Simulation summary

rev-vdW-DF2//r2SCAN+rVV10 predicts that the reaction [C5H7O2]* + Ru(cymene)(chd) → [C5H7O2]Ru(cymene)* + chd (Ru(cymene)(chd) = (1,3-cyclohexadiene)(p-cymene)ruthenium) at a full inhibitor layer of acetylacetone (enol) (bound by Hacac → C5H7O2* + ½ H2; 3.4 per nm²), less one molecule per cell, on pristine TiN(100) (1.78 nm² cell) (remark: not checked against measurements; a higher saddle may lie on the way; from a constrained structure, not a true saddle; its electronic state is in doubt) has an activation barrier (from the adsorbed state) of 2.98 eV.
HSE06-D3(BJ)//r2SCAN+rVV10 gives the reaction OMe* + RuO4 → RuO4(OMe)* (bound by one of its O in the place of that OMe) on α-cristobalite SiO2(101) with 4.9 OCH3 per nm² (1.63 nm² cell) (remark: r2SCAN+rVV10 missed its lab check on barriers) an activation barrier (from the adsorbed state) of 1.46 eV and a transition-state energy (relative to the separated reactants) of 0.97 eV.